DFT results

optB88-vdW//PBE0-D3(BJ) gives the gas-phase reaction CH3CHCHC(CH3)O → CH3CHCHCO + CH3 a reaction enthalpy at 298 K of 330.1 kJ/mol.
PBE0-D3(BJ) predicts that the gas-phase reaction Al(CH2CHCH2)I2 → Al(CH2CHCH2)I + I (remark: not checked against measurements) has a reaction enthalpy at 298 K of 312.8 kJ/mol and a reaction entropy at 298 K and 1 bar of 121 J/(mol K).